Calculated properties

At the DFT (r2SCAN) level, the H_i-V_Y associate in cubic yttrium(III) oxide (Y site (6 × O, 2.25–2.33 Å), q = -2) (remark: such values missed their lab check, which had only other elements) shows an Y 3d EB(defective) − EB(pristine) in the initial-state picture for an atom 3.2 Å from the defect centre of -0.45 eV, an Y 3d core-electron binding energy shift ΔCEBE referenced to defect-free bulk (initial-state model, mean of 2 atoms at a distance of 3.5 Å from the defect centre) of -0.27 eV, an yttrium 3d initial-state core-level shift (CLS) in binding energy with respect to the pristine crystal, for the one atom with the lower value among 2 inequivalent types 3.7 Å from the center of the defect of -0.83 eV, an initial-state ΔEB(Y 3d) w.r.t. perfect crystal (one atom at r = 3.7 Å from defect center, higher-valued of 2 site types at this r) of -0.69 eV, an Y 3d EB(defective) − EB(pristine) in the initial-state picture for an atom 3.8 Å from the defect centre of -0.72 eV and an yttrium 3d initial-state core-level shift (CLS) in binding energy with respect to the pristine crystal, for the one atom with the lower value among 2 inequivalent types 4.0 Å from the center of the defect of -0.89 eV.